Computed values

In5AlAs5Sb (space group P3m1), neutral As vacancy (site 5 of 5), 36-atom cell
functional: r²SCAN
avg. 1NN radial relaxation around the defect (+ outward, − inward): -0.332 Å
largest displacement of a host atom: 0.394 Å

ordered ZnS$_{0.625}$Se$_{0.125}$Te$_{0.25}$ (space group P3m1, #156), neutral Se-on-S antisite defect (SeS) (site 2 of 5), calculated in a cell of 48 atoms
functional: GGA-PBEsol
avg. 1NN radial relaxation around the defect (+ outward, − inward): 0.088 Å
largest displacement of a host atom: 0.092 Å

MgAuSb (magnesium gold antimonide) (space group I$\bar{4}$m2, #119), neutral Au vacancy defect (VAu), biaxial ε$_∥$ = -2% on (001), 24 atoms/cell
functional: GGA-PBEsol
avg. 1NN radial relaxation around the defect (+ outward, − inward): -0.130 Å
largest displacement of a host atom: 0.139 Å

CaVB4 (space group P6/mmm), neutral B vacancy, 24-atom cell
functional: r²SCAN
avg. 1NN radial relaxation around the defect (+ outward, − inward): 0.090 Å
largest displacement of a host atom: 0.116 Å

As1 Ba2 F2 Sb1 Zn2 (space group P4mm, #99), neutral Zn vacancy defect (VZn), calculated in a cell of 32 atoms
functional: r²SCAN
avg. 1NN radial relaxation around the defect (+ outward, − inward): -0.087 Å
largest displacement of a host atom: 0.180 Å

YFe$_2$Ga$_2$C (yttrium iron gallium carbide) (space group P4/mmm, #123), neutral Ga-on-Fe antisite defect (GaFe), calculated in a cell of 24 atoms
functional: r²SCAN
avg. 1NN radial relaxation around the defect (+ outward, − inward): 0.098 Å
largest displacement of a host atom: 0.099 Å

Cd5 S4 Te2 Zn1 (space group P3m1, #156), neutral S vacancy defect (VS) (site 2 of 4), calculated in a cell of 36 atoms
functional: r²SCAN
avg. 1NN radial relaxation around the defect (+ outward, − inward): -0.365 Å
largest displacement of a host atom: 0.900 Å

ordered Mg$_{0.5}$Zn$_{1.5}$RhSi (space group P3m1, #156), neutral Zn vacancy defect (VZn) (next to 4 Rh, 3 Si and 4 Zn), calculated in a cell of 32 atoms
functional: r²SCAN
avg. 1NN radial relaxation around the defect (+ outward, − inward): -0.080 Å
largest displacement of a host atom: 0.255 Å

picotpaulite (Fe$_2$TlS$_3$), neutral S vacancy defect (VS) (4-fold site), calculated in a cell of 24 atoms
functional: r²SCAN
avg. 1NN radial relaxation around the defect (+ outward, − inward): 0.028 Å
largest displacement of a host atom: 0.319 Å

intermetallic YNi$_2$Al$_3$ (space group P6/mmm, #191), neutral Y vacancy defect (VY) (18-fold site), calculated in a cell of 36 atoms
functional: r²SCAN
avg. 1NN radial relaxation around the defect (+ outward, − inward): -0.003 Å
largest displacement of a host atom: 0.048 Å

SrCo$_2$N$_2$ (strontium cobalt nitride) (space group I4/mcm, #140), neutral Co vacancy defect (VCo), calculated in a cell of 30 atoms
functional: r²SCAN
avg. 1NN radial relaxation around the defect (+ outward, − inward): 0.208 Å
largest displacement of a host atom: 0.272 Å

Ga3AlN4 (space group R3m), neutral Al-on-Ga antisite (site 2 of 3), 32-atom cell
functional: HSE06
avg. 1NN radial relaxation around the defect (+ outward, − inward): -0.045 Å
largest displacement of a host atom: 0.051 Å

YCu$_7$O$_{12}$ (yttrium copper oxide) (space group Im$\bar{3}$, #204), neutral Cu vacancy defect (VCu) (6-fold site), calculated in a cell of 40 atoms
functional: r²SCAN
avg. 1NN radial relaxation around the defect (+ outward, − inward): 0.090 Å
largest displacement of a host atom: 0.270 Å

intermetallic Sc$_2$MnPt$_9$ (space group P4/mmm, #123), neutral Mn-on-Sc antisite defect (MnSc), calculated in a cell of 24 atoms
functional: GGA-PBEsol
avg. 1NN radial relaxation around the defect (+ outward, − inward): -0.020 Å
largest displacement of a host atom: 0.031 Å

K2NaCoN6O12 (space group Fm-3), neutral K vacancy, 44-atom cell
functional: r²SCAN
avg. 1NN radial relaxation around the defect (+ outward, − inward): 0.082 Å
largest displacement of a host atom: 0.146 Å

ordered AlP$_{0.75}$As$_{0.25}$ (space group Pmm2, #25), neutral As vacancy defect (VAs), calculated in a cell of 32 atoms
functional: HSE06
avg. 1NN radial relaxation around the defect (+ outward, − inward): -0.228 Å
largest displacement of a host atom: 0.453 Å

ordered Sc$_{0.5}$In$_{0.5}$N (space group Pmc2$_1$, #26), neutral N vacancy defect (VN) (site 2 of 2), calculated in a cell of 32 atoms
functional: r²SCAN
avg. 1NN radial relaxation around the defect (+ outward, − inward): -0.076 Å
largest displacement of a host atom: 0.159 Å

Sr$_2$TiRuO$_6$ (strontium titanium ruthenium oxide) (space group Fm$\bar{3}$m, #225), neutral Ti-on-Sr antisite defect (TiSr), calculated in a cell of 40 atoms
functional: r²SCAN
avg. 1NN radial relaxation around the defect (+ outward, − inward): -0.070 Å
largest displacement of a host atom: 0.771 Å

intermetallic Sc$_3$CoAu$_2$ (space group P4/mmm, #123), neutral Sc-on-Co antisite defect (ScCo), calculated in a cell of 24 atoms
functional: GGA-PBEsol
avg. 1NN radial relaxation around the defect (+ outward, − inward): 0.131 Å
largest displacement of a host atom: 0.217 Å

CeNi$_2$Si$_2$ (cerium nickel silicide) (space group I4/mmm, #139), neutral Ce-on-Ni antisite defect (CeNi), calculated in a cell of 25 atoms
functional: r²SCAN
avg. 1NN radial relaxation around the defect (+ outward, − inward): 0.349 Å
largest displacement of a host atom: 0.350 Å

Cs$_2$MgI$_4$ (cesium magnesium iodide) (space group I4/mmm, #139), neutral I vacancy defect (VI) (next to 2 Mg), calculated in a cell of 35 atoms
functional: r²SCAN
avg. 1NN radial relaxation around the defect (+ outward, − inward): 0.163 Å
largest displacement of a host atom: 0.329 Å

intermetallic MnAu$_5$Cu$_2$ (space group Pbam, #55), neutral Mn vacancy defect (VMn), calculated in a cell of 32 atoms
functional: r²SCAN
avg. 1NN radial relaxation around the defect (+ outward, − inward): -0.041 Å
largest displacement of a host atom: 0.132 Å

Cs$_2$Li$_2$ThSe$_4$ (cesium lithium thorium selenide) (space group C2/m, #12), neutral Cs vacancy defect (VCs), calculated in a cell of 27 atoms
functional: r²SCAN
avg. 1NN radial relaxation around the defect (+ outward, − inward): 0.024 Å
largest displacement of a host atom: 0.175 Å

ScTi4Rh5 (space group P4/mmm), neutral Ti-on-Rh antisite (site 2 of 3), 40-atom cell
functional: r²SCAN
avg. 1NN radial relaxation around the defect (+ outward, − inward): 0.014 Å
largest displacement of a host atom: 0.251 Å